{"compound": "AlB2-type ScB2", "system": "biaxial ε_∥ = -1.6%, (0001) plane", "method": "DFT (LDA)", "remark": "without LO-TO splitting", "top zone-centre optical mode [cm⁻¹]": 850}
{"compound": "Ti6Ge2Si", "space_group": "P-62m", "method": "DFT-PBEsol", "remark": "without LO-TO splitting", "top zone-centre optical mode [cm⁻¹]": 470}